Relaxed structures from a DFT study of Be on Si's site next to P on Si's site in SiC (P63mc)

They can include metastable forms and reference structures, such as a clean host or a free molecule. Learned potentials proposed many of the starting structures, and made any amorphous part.

A periodic cell (BeC200PSi198, net moment 1 μB), relaxed in DD-r2SCAN (15.1% exact exchange):
400
Lattice="15.3472 0 0 -7.6736 13.291 0 0 0 20.0951" pbc="T T T"
Si 0 0 -0.001
Si 3.069 -0.001 -0.001
Si 6.138 0 -0.001
Si 9.208 0 0
Si 12.277 0 0
Si -1.535 2.658 0
Si 4.605 2.658 -0.002
Si 7.673 2.658 0
Si 10.743 2.659 0
Si -3.07 5.317 0
Si -0.001 5.317 0
Si 3.069 5.317 0
Si 6.139 5.317 0
Si 9.208 5.317 0.001
Si -4.605 7.976 0.001
Si -1.536 7.975 0
Si 1.534 7.975 0.001
Si 4.604 7.975 0.001
Si 7.674 7.975 0.001
Si -6.139 10.633 0
Si -3.07 10.633 0
Si -0.001 10.633 0
Si 3.069 10.633 0.001
Si 6.139 10.633 0.001
C -0.001 0 1.882
C 3.069 -0.001 1.882
C 6.139 0 1.882
C 9.208 0 1.884
C 12.277 0 1.884
C -1.535 2.659 1.883
C 1.533 2.659 1.881
C 4.605 2.659 1.881
C 7.673 2.658 1.884
C 10.742 2.659 1.884
C -3.07 5.318 1.884
C -0.001 5.317 1.884
C 3.069 5.317 1.884
C 6.139 5.317 1.884
C 9.208 5.318 1.885
C -4.604 7.976 1.884
C -1.536 7.975 1.883
C 1.534 7.975 1.885
C 4.604 7.975 1.884
C 7.674 7.976 1.884
C -6.139 10.633 1.881
C -3.07 10.632 1.881
C -0.001 10.633 1.883
C 3.069 10.633 1.884
C 6.139 10.633 1.883
Si -0.001 1.771 2.512
Si 3.069 1.773 2.505
Si 6.138 1.771 2.513
Si 9.208 1.772 2.512
Si 12.277 1.772 2.512
Si -1.536 4.431 2.513
Si 1.534 4.431 2.512
Si 4.604 4.431 2.512
Si 7.674 4.431 2.513
Si 10.743 4.431 2.513
Si -3.071 7.091 2.514
Si -0.002 7.09 2.514
Si 3.069 7.089 2.513
Si 6.14 7.09 2.514
Si 9.209 7.091 2.515
Si -4.605 9.749 2.519
Si -1.536 9.748 2.515
Si 1.533 9.748 2.514
Si 4.605 9.748 2.514
Si 7.675 9.749 2.518
Si -6.141 12.402 2.513
Si -3.069 12.402 2.512
Si -0.001 12.405 2.513
Si 3.069 12.405 2.513
Si 6.139 12.405 2.513
C -0.001 1.772 4.402
C 3.069 1.779 4.393
C 6.139 1.771 4.404
C 9.208 1.773 4.403
C 12.277 1.773 4.402
C -1.536 4.431 4.403
C 1.533 4.431 4.403
C 4.604 4.431 4.403
C 7.674 4.431 4.404
C 10.743 4.431 4.403
C -3.07 7.09 4.404
C -0.002 7.09 4.405
C 3.068 7.089 4.403
C 6.139 7.09 4.403
C 9.209 7.091 4.406
C -4.605 9.749 4.403
C -1.537 9.749 4.399
C 1.533 9.749 4.406
C 4.604 9.748 4.404
C 7.676 9.75 4.402
C -6.141 12.403 4.399
C -3.068 12.403 4.398
C -0.001 12.405 4.404
C 3.069 12.406 4.403
C 6.139 12.406 4.403
Si 9.207 0 5.023
Si 12.278 0 5.023
Si -1.535 2.658 5.023
Si 1.533 2.657 5.022
Si 4.604 2.657 5.021
Si 7.673 2.658 5.024
Si 10.743 2.659 5.023
Si -3.07 5.319 5.023
Si -0.002 5.318 5.023
Si 3.069 5.317 5.023
Si 6.139 5.319 5.023
Si 9.209 5.32 5.024
Si -4.604 7.983 5.027
Si -1.538 7.982 5.025
Si 1.533 7.976 5.023
Si 4.605 7.976 5.023
Si 7.674 7.982 5.025
Si -3.079 10.635 5.05
Si -0.007 10.632 5.027
Si 3.069 10.633 5.025
Si 6.143 10.633 5.028
Si -7.672 13.289 5.024
Si -4.605 13.281 5.001
Si -1.539 13.288 5.024
Si -6.13 10.636 5.061
C 3.069 0.154 6.85
C 9.209 0 6.908
C 12.275 0.001 6.908
C 1.529 2.664 6.908
C 4.608 2.664 6.908
C 7.675 2.657 6.91
C 10.743 2.659 6.908
C 13.809 2.659 6.908
C -3.071 5.318 6.908
C -0.003 5.319 6.909
C 3.069 5.316 6.908
C 6.14 5.318 6.908
C 9.21 5.319 6.91
C -4.602 7.982 6.915
C -1.538 7.977 6.916
C 1.534 7.976 6.909
C 4.603 7.975 6.908
C 7.674 7.975 6.909
C -6.139 10.644 6.914
C -3.068 10.64 6.899
C -0.003 10.638 6.918
C 3.067 10.635 6.91
C 6.137 10.638 6.912
C -1.53 13.284 6.915
C 7.666 13.289 6.907
Si 1.513 0.879 7.542
Si 4.623 0.882 7.544
Si 7.675 0.881 7.533
Si 10.743 0.886 7.534
Si 13.811 0.883 7.534
Si -0.007 3.547 7.536
Si 3.068 3.542 7.535
Si 6.144 3.547 7.536
Si 9.21 3.546 7.535
Si 12.276 3.546 7.534
Si -1.54 6.208 7.533
Si 1.534 6.203 7.534
Si 4.604 6.204 7.535
Si 7.676 6.208 7.535
Si 10.744 6.213 7.532
Si -3.075 8.904 7.513
Si -0.002 8.864 7.532
Si 3.069 8.862 7.534
Si 6.141 8.866 7.532
Si 9.21 8.894 7.527
Si -1.576 11.5 7.517
Si 1.531 11.519 7.533
Si 4.607 11.518 7.534
Si 7.704 11.507 7.53
Be -4.591 11.286 7.61
C 1.54 0.869 9.427
C 4.606 0.885 9.429
C 7.668 0.873 9.426
C 10.741 0.886 9.427
C 13.813 0.885 9.427
C -0.001 3.543 9.427
C 3.069 3.542 9.426
C 6.139 3.543 9.427
C 9.209 3.545 9.426
C 12.277 3.547 9.426
C -1.543 6.215 9.426
C 1.534 6.202 9.426
C 4.604 6.202 9.426
C 7.674 6.203 9.426
C 10.75 6.216 9.426
C -3.07 8.927 9.448
C 0.001 8.86 9.427
C 3.069 8.861 9.426
C 6.139 8.861 9.426
C 9.206 8.861 9.426
C 1.52 11.52 9.427
C 4.604 11.519 9.427
C 7.689 11.519 9.428
C -4.545 11.478 9.461
C -1.592 11.487 9.451
Si 9.208 -0.001 10.048
Si 12.278 -0.001 10.046
Si 1.537 2.65 10.046
Si 4.603 2.659 10.047
Si 7.672 2.656 10.046
Si 10.743 2.658 10.047
Si 13.812 2.657 10.047
Si -3.071 5.319 10.047
Si -0.002 5.319 10.046
Si 3.069 5.315 10.046
Si 6.14 5.317 10.046
Si 9.209 5.321 10.045
Si 1.538 7.973 10.047
Si 4.606 7.976 10.045
Si 7.673 7.977 10.044
Si 10.728 7.985 10.05
Si -6.12 10.631 10.041
P -3.093 10.647 10.043
Si 3.068 10.633 10.046
Si 6.147 10.634 10.044
Si -4.593 13.266 10.033
Si 7.674 13.284 10.047
Si 6.128 0.005 10.054
Si -1.527 7.983 10.053
Si -0.002 10.621 10.054
C -0.001 0 11.932
C 3.069 0.002 11.926
C 6.14 0 11.932
C 9.208 0 11.932
C 12.278 0 11.932
C -1.535 2.658 11.931
C 1.534 2.656 11.93
C 4.604 2.658 11.931
C 7.674 2.657 11.931
C 10.743 2.658 11.931
C -3.07 5.317 11.931
C -0.001 5.316 11.93
C 3.069 5.316 11.93
C 6.139 5.316 11.931
C 9.209 5.317 11.93
C -4.604 7.974 11.93
C -1.534 7.973 11.931
C 1.535 7.974 11.931
C 4.604 7.974 11.931
C 7.673 7.974 11.931
C -3.063 10.629 11.873
C 0.002 10.632 11.932
C 3.069 10.633 11.931
C 6.139 10.633 11.931
C 9.204 10.631 11.933
Si -0.001 1.771 12.559
Si 3.069 1.772 12.558
Si 6.139 1.776 12.561
Si 9.209 1.773 12.56
Si 12.278 1.772 12.56
Si -1.535 4.429 12.56
Si 1.535 4.429 12.558
Si 4.604 4.431 12.559
Si 7.673 4.431 12.559
Si 10.743 4.43 12.56
Si -3.07 7.086 12.56
Si 0.004 7.085 12.561
Si 3.071 7.088 12.56
Si 6.138 7.089 12.559
Si 9.204 7.087 12.56
Si -4.618 9.742 12.551
Si -1.522 9.739 12.554
Si 1.54 9.745 12.561
Si 4.605 9.747 12.558
Si 7.671 9.746 12.56
Si -6.14 12.404 12.557
Si -3.073 12.418 12.55
Si 0.003 12.406 12.561
Si 3.071 12.405 12.56
Si 6.139 12.404 12.56
C 0 1.772 14.449
C 3.07 1.772 14.448
C 6.138 1.771 14.449
C 9.208 1.772 14.45
C -1.535 4.43 14.449
C 1.534 4.43 14.448
C 4.604 4.43 14.449
C 7.674 4.43 14.449
C 10.743 4.43 14.45
C -3.069 7.088 14.448
C 0 7.089 14.449
C 3.069 7.088 14.449
C 6.139 7.088 14.45
C 9.208 7.089 14.449
C -4.598 9.75 14.438
C -1.539 9.749 14.44
C 1.534 9.746 14.449
C 4.604 9.747 14.449
C -6.139 12.405 14.447
C -3.069 12.398 14.438
C 0.001 12.405 14.448
C 3.069 12.405 14.45
C 6.138 12.405 14.45
C 12.277 1.772 14.45
C 7.673 9.746 14.45
Si -0.001 0 15.07
Si 3.068 -0.001 15.067
Si 6.139 -0.001 15.068
Si 9.21 0.001 15.072
Si 12.278 0 15.072
Si -1.535 2.658 15.071
Si 1.534 2.658 15.07
Si 4.603 2.658 15.071
Si 7.674 2.658 15.071
Si 10.743 2.658 15.072
Si -3.07 5.315 15.071
Si 0 5.315 15.071
Si 3.069 5.316 15.071
Si 6.139 5.317 15.071
Si 9.208 5.316 15.071
Si -4.603 7.974 15.068
Si -1.536 7.974 15.069
Si 1.535 7.974 15.072
Si 4.604 7.975 15.071
Si 7.673 7.975 15.072
Si -6.14 10.634 15.067
Si -3.069 10.632 15.07
Si 0 10.634 15.069
Si 3.07 10.633 15.072
Si 6.138 10.633 15.071
C 0 0 16.954
C 3.071 -0.001 16.95
C 6.137 -0.001 16.951
C 9.208 0 16.954
C 12.277 0 16.955
C -1.535 2.658 16.955
C 1.535 2.658 16.954
C 4.604 2.658 16.954
C 7.673 2.658 16.954
C 10.743 2.658 16.955
C -3.07 5.317 16.954
C 0 5.317 16.954
C 3.069 5.316 16.954
C 6.139 5.317 16.954
C 9.208 5.317 16.954
C -4.604 7.976 16.951
C -1.535 7.976 16.952
C 1.535 7.975 16.955
C 4.604 7.975 16.955
C 7.673 7.974 16.955
C -6.138 10.632 16.951
C -3.069 10.633 16.951
C -0.001 10.632 16.952
C 3.069 10.633 16.955
C 6.138 10.633 16.955
Si 1.535 0.886 17.582
Si 4.604 0.886 17.582
Si 7.673 0.886 17.583
Si 10.743 0.886 17.584
Si 13.812 0.886 17.584
Si 0 3.544 17.583
Si 3.069 3.544 17.583
Si 6.139 3.545 17.584
Si 9.208 3.545 17.584
Si 12.277 3.544 17.584
Si -1.535 6.203 17.583
Si 1.535 6.202 17.584
Si 4.604 6.203 17.584
Si 7.673 6.203 17.584
Si 10.743 6.203 17.583
Si -3.07 8.861 17.583
Si 0 8.861 17.583
Si 3.069 8.861 17.585
Si 6.139 8.861 17.585
Si 9.208 8.861 17.583
Si -4.605 11.519 17.582
Si -1.535 11.519 17.583
Si 1.535 11.519 17.583
Si 4.604 11.519 17.585
Si 7.674 11.518 17.583
C 1.535 0.886 19.471
C 4.604 0.886 19.472
C 7.673 0.886 19.472
C 10.742 0.886 19.474
C 13.812 0.886 19.473
C -0.001 3.545 19.473
C 3.069 3.545 19.473
C 6.139 3.545 19.473
C 9.208 3.545 19.474
C 12.277 3.545 19.474
C -1.535 6.203 19.472
C 1.534 6.203 19.474
C 4.604 6.203 19.474
C 7.673 6.203 19.474
C 10.743 6.204 19.473
C -3.07 8.861 19.471
C -0.001 8.861 19.473
C 3.069 8.861 19.474
C 6.139 8.861 19.474
C 9.208 8.861 19.472
C -4.604 11.519 19.471
C -1.535 11.519 19.472
C 1.534 11.519 19.473
C 4.604 11.519 19.474
C 7.674 11.519 19.472
Si 1.534 2.658 20.093

A periodic cell (BeC200PSi198, charge -1), relaxed in DD-r2SCAN (15.1% exact exchange):
400
Lattice="15.3472 0 0 -7.6736 13.291 0 0 0 20.0951" pbc="T T T"
Si 0.001 -0.001 0.004
Si 3.069 -0.001 0.005
Si 6.137 0 0.003
Si 9.207 0 0.001
Si 12.278 0 0.002
Si -1.535 2.658 0.002
Si 1.534 2.658 0.002
Si 4.603 2.658 0.003
Si 7.672 2.658 0.002
Si 10.742 2.659 0.001
Si -3.07 5.318 0.001
Si -0.001 5.317 0.002
Si 3.069 5.316 0.002
Si 6.138 5.317 0.002
Si 9.208 5.318 0.002
Si -4.605 7.977 0.003
Si -1.536 7.976 0.002
Si 1.533 7.975 0.002
Si 4.604 7.975 0.002
Si 7.674 7.976 0.003
Si -6.139 10.634 0.005
Si -3.071 10.634 0.005
Si -0.001 10.634 0.002
Si 3.069 10.634 0.002
Si 6.139 10.634 0.002
C 0.001 0 1.884
C 3.068 0 1.883
C 6.137 0 1.884
C 9.207 0 1.884
C 12.277 0 1.884
C -1.535 2.659 1.884
C 1.534 2.658 1.882
C 4.604 2.658 1.883
C 7.672 2.658 1.884
C 10.742 2.659 1.884
C -3.07 5.318 1.884
C -0.001 5.317 1.884
C 3.068 5.317 1.884
C 6.138 5.317 1.884
C 9.208 5.317 1.884
C -4.605 7.976 1.884
C -1.536 7.975 1.882
C 1.533 7.976 1.884
C 4.603 7.975 1.884
C 7.673 7.975 1.883
C -6.139 10.634 1.883
C -3.071 10.634 1.883
C -0.001 10.634 1.882
C 3.068 10.633 1.884
C 6.138 10.634 1.883
Si 0.001 1.771 2.517
Si 3.068 1.77 2.521
Si 6.136 1.771 2.517
Si 9.207 1.772 2.514
Si 12.278 1.772 2.514
Si -1.536 4.431 2.515
Si 1.534 4.429 2.516
Si 4.603 4.429 2.516
Si 7.673 4.431 2.515
Si 10.742 4.432 2.514
Si -3.071 7.092 2.516
Si -0.003 7.09 2.516
Si 3.068 7.089 2.515
Si 6.14 7.09 2.516
Si 9.209 7.092 2.517
Si -1.538 9.748 2.518
Si 1.532 9.749 2.516
Si 4.605 9.748 2.516
Si 7.675 9.749 2.521
Si -4.606 9.751 2.526
Si -6.136 12.404 2.528
Si -3.074 12.405 2.526
Si -0.003 12.405 2.516
Si 3.069 12.406 2.515
Si 6.141 12.405 2.517
C -0.001 1.772 4.403
C 3.069 1.771 4.399
C 6.138 1.771 4.405
C 9.207 1.773 4.403
C 12.277 1.773 4.403
C -1.536 4.431 4.403
C 1.533 4.431 4.403
C 4.604 4.431 4.403
C 7.673 4.431 4.404
C 10.742 4.431 4.403
C -3.071 7.09 4.404
C -0.003 7.09 4.405
C 3.068 7.09 4.403
C 6.138 7.089 4.403
C 9.209 7.09 4.405
C -4.606 9.749 4.404
C -1.536 9.747 4.396
C 1.533 9.749 4.405
C 4.603 9.748 4.403
C 7.674 9.748 4.399
C -6.137 12.404 4.407
C -3.072 12.405 4.404
C -0.002 12.405 4.404
C 3.069 12.406 4.403
C 6.139 12.405 4.403
Si 9.205 -0.001 5.024
Si 12.28 -0.001 5.025
Si -1.532 2.657 5.025
Si 1.539 2.653 5.029
Si 4.598 2.654 5.029
Si 7.67 2.657 5.025
Si 10.743 2.659 5.024
Si -3.07 5.32 5.024
Si -0.001 5.317 5.025
Si 3.068 5.316 5.024
Si 6.137 5.317 5.025
Si 9.208 5.32 5.025
Si -4.604 7.986 5.03
Si -1.539 7.983 5.028
Si 1.532 7.976 5.024
Si 4.604 7.976 5.024
Si 7.674 7.982 5.029
Si -0.009 10.632 5.028
Si 3.069 10.633 5.025
Si 6.145 10.632 5.029
Si -7.665 13.286 5.03
Si -1.545 13.285 5.03
Si -6.132 10.638 5.074
Si -3.078 10.638 5.061
Si -4.605 13.283 5.074
C 0.001 -0.001 6.908
C 3.071 0.01 6.912
C 9.207 0.001 6.908
C 12.277 0.002 6.908
C 1.529 2.66 6.912
C 4.609 2.661 6.911
C 7.674 2.657 6.91
C 10.742 2.659 6.908
C 13.811 2.658 6.908
C -0.004 5.318 6.91
C 3.068 5.317 6.908
C 6.139 5.316 6.909
C 9.209 5.317 6.91
C 12.276 5.317 6.908
C -4.603 7.979 6.915
C -1.541 7.974 6.918
C 1.532 7.976 6.909
C 4.603 7.975 6.908
C 7.673 7.969 6.911
C -3.063 10.629 6.896
C -0.002 10.639 6.918
C 3.067 10.636 6.91
C 6.134 10.637 6.912
C 9.2 10.627 6.912
C -1.538 13.287 6.915
Si 1.568 0.857 7.521
Si 4.568 0.862 7.521
Si 7.663 0.879 7.531
Si 10.743 0.885 7.533
Si 13.823 0.88 7.532
Si 0.003 3.541 7.532
Si 3.068 3.537 7.53
Si 6.134 3.542 7.532
Si 9.207 3.545 7.533
Si 12.279 3.545 7.533
Si -1.538 6.209 7.531
Si 1.533 6.202 7.532
Si 4.604 6.203 7.533
Si 7.673 6.208 7.532
Si 10.744 6.215 7.531
Si -3.08 8.917 7.508
Si -0.007 8.865 7.53
Si 3.069 8.862 7.532
Si 6.144 8.865 7.53
Si 9.212 8.904 7.521
Be -4.594 11.513 7.51
Si -1.588 11.5 7.508
Si 1.528 11.519 7.531
Si 4.609 11.518 7.532
Si 7.716 11.505 7.521
C 1.544 0.871 9.424
C 4.603 0.888 9.425
C 7.666 0.874 9.426
C 10.741 0.885 9.426
C 13.815 0.885 9.426
C 0 3.544 9.426
C 3.068 3.544 9.425
C 6.138 3.544 9.426
C 9.208 3.544 9.426
C 12.277 3.546 9.426
C -1.543 6.216 9.426
C 1.533 6.203 9.426
C 4.603 6.203 9.426
C 7.674 6.203 9.426
C 10.75 6.215 9.426
C -3.072 8.929 9.447
C 0 8.861 9.426
C 3.068 8.862 9.426
C 6.139 8.862 9.425
C 9.206 8.861 9.424
C -1.595 11.487 9.447
C 1.519 11.52 9.426
C 4.604 11.52 9.426
C 7.691 11.519 9.424
C -4.544 11.484 9.478
Si 6.12 0.007 10.044
Si 9.205 0 10.044
Si 12.281 0 10.043
Si 1.539 2.645 10.039
Si -1.533 2.656 10.043
Si 4.601 2.654 10.04
Si 7.669 2.655 10.043
Si 10.743 2.658 10.044
Si -3.071 5.319 10.044
Si -0.002 5.318 10.043
Si 3.069 5.313 10.042
Si 6.139 5.316 10.043
Si 9.209 5.322 10.043
Si -1.531 7.987 10.049
Si 1.536 7.974 10.044
Si 4.606 7.977 10.042
Si 7.676 7.979 10.04
Si 10.728 7.988 10.044
Si -6.108 10.635 10.028
Si -0.009 10.624 10.049
Si 3.067 10.634 10.043
Si 6.153 10.636 10.039
P -3.105 10.653 10.034
Si -7.664 13.286 10.037
Si -4.591 13.263 10.028
C 0 0 11.929
C 3.069 0.006 11.931
C 6.139 0.001 11.929
C 9.208 0 11.931
C 12.278 0 11.93
C -1.535 2.658 11.93
C 1.534 2.658 11.929
C 4.603 2.66 11.93
C 7.673 2.658 11.93
C 10.743 2.658 11.931
C -3.07 5.317 11.931
C -0.001 5.317 11.93
C 3.069 5.317 11.93
C 6.138 5.317 11.93
C 9.209 5.317 11.93
C -4.605 7.975 11.929
C -1.534 7.974 11.931
C 1.535 7.975 11.93
C 4.604 7.975 11.93
C 7.672 7.975 11.93
C -3.061 10.628 11.874
C 0.001 10.633 11.931
C 3.069 10.634 11.93
C 6.139 10.633 11.929
C 9.203 10.63 11.931
Si -4.618 9.745 12.547
Si -3.075 12.418 12.547
Si 0.001 1.77 12.556
Si 3.068 1.772 12.557
Si 6.137 1.775 12.557
Si 9.208 1.773 12.558
Si 12.278 1.772 12.557
Si -1.535 4.429 12.557
Si 1.535 4.428 12.555
Si 4.604 4.43 12.557
Si 7.673 4.431 12.556
Si 10.742 4.43 12.558
Si -3.071 7.087 12.557
Si 0.002 7.086 12.558
Si 3.071 7.088 12.557
Si 6.139 7.089 12.557
Si 9.205 7.089 12.557
Si -1.525 9.741 12.552
Si 1.538 9.746 12.558
Si 4.606 9.748 12.555
Si 7.673 9.748 12.557
Si -6.138 12.405 12.553
Si 0 12.407 12.557
Si 3.071 12.406 12.557
Si 6.141 12.405 12.556
C 0 1.773 14.449
C 3.069 1.773 14.45
C 6.138 1.772 14.448
C 9.208 1.773 14.449
C 12.277 1.772 14.449
C -1.535 4.431 14.449
C 1.534 4.431 14.448
C 4.604 4.431 14.449
C 7.673 4.431 14.448
C 10.742 4.431 14.449
C -3.07 7.088 14.447
C -0.001 7.089 14.449
C 3.069 7.089 14.449
C 6.138 7.089 14.449
C 9.208 7.09 14.448
C -1.539 9.749 14.44
C 1.534 9.747 14.449
C 4.604 9.747 14.448
C 7.673 9.746 14.45
C -4.598 9.75 14.438
C -6.14 12.406 14.447
C -3.069 12.398 14.438
C 0 12.405 14.447
C 3.069 12.405 14.449
C 6.138 12.405 14.449
Si 0 0 15.069
Si 3.067 0 15.065
Si 6.138 -0.001 15.066
Si 9.209 0.001 15.07
Si 12.278 0 15.07
Si -1.534 2.658 15.07
Si 1.534 2.658 15.07
Si 4.603 2.659 15.07
Si 7.673 2.659 15.07
Si 10.743 2.658 15.07
Si -3.07 5.316 15.07
Si 0 5.316 15.07
Si 3.069 5.316 15.07
Si 6.138 5.317 15.07
Si 9.208 5.317 15.07
Si -4.604 7.976 15.066
Si -1.536 7.974 15.068
Si 1.535 7.975 15.07
Si 4.604 7.975 15.07
Si 7.672 7.976 15.07
Si -6.14 10.635 15.065
Si -3.07 10.633 15.069
Si 0 10.634 15.068
Si 3.07 10.633 15.07
Si 6.139 10.633 15.07
C 0 0 16.953
C 3.07 -0.001 16.951
C 6.137 0 16.951
C 9.207 0 16.954
C 12.277 0 16.954
C -1.535 2.659 16.954
C 1.534 2.659 16.954
C 4.604 2.659 16.954
C 7.673 2.659 16.954
C 10.742 2.659 16.954
C -3.07 5.317 16.954
C 0 5.317 16.954
C 3.069 5.317 16.954
C 6.138 5.317 16.954
C 9.208 5.317 16.954
C -4.605 7.976 16.951
C -1.535 7.976 16.952
C 1.534 7.975 16.954
C 4.604 7.975 16.954
C 7.673 7.975 16.954
C -6.138 10.632 16.951
C -3.07 10.633 16.951
C -0.002 10.633 16.951
C 3.069 10.633 16.954
C 6.138 10.633 16.954
Si 1.535 0.886 17.583
Si 4.603 0.886 17.584
Si 7.672 0.886 17.583
Si 10.743 0.886 17.584
Si 13.813 0.886 17.585
Si 0 3.544 17.584
Si 3.069 3.544 17.585
Si 6.138 3.545 17.585
Si 9.208 3.545 17.584
Si 12.277 3.545 17.584
Si -1.535 6.203 17.583
Si 1.534 6.203 17.584
Si 4.604 6.203 17.584
Si 7.673 6.203 17.585
Si 10.742 6.204 17.583
Si -3.07 8.862 17.584
Si -0.001 8.861 17.584
Si 3.069 8.861 17.584
Si 6.139 8.861 17.585
Si 9.208 8.862 17.584
Si -4.605 11.519 17.584
Si -1.536 11.519 17.584
Si 1.534 11.519 17.583
Si 4.604 11.519 17.584
Si 7.674 11.519 17.583
C 1.535 0.886 19.472
C 4.603 0.886 19.472
C 7.672 0.886 19.472
C 10.742 0.886 19.473
C 13.812 0.886 19.474
C -0.001 3.545 19.473
C 3.069 3.545 19.473
C 6.138 3.545 19.473
C 9.207 3.545 19.474
C 12.277 3.545 19.473
C -1.535 6.203 19.472
C 1.534 6.203 19.473
C 4.604 6.203 19.474
C 7.673 6.203 19.473
C 10.742 6.204 19.472
C -3.07 8.862 19.472
C -0.001 8.861 19.472
C 3.069 8.861 19.473
C 6.138 8.861 19.473
C 9.208 8.862 19.472
C -4.605 11.519 19.471
C -1.536 11.519 19.472
C 1.534 11.519 19.472
C 4.603 11.519 19.473
C 7.674 11.519 19.472
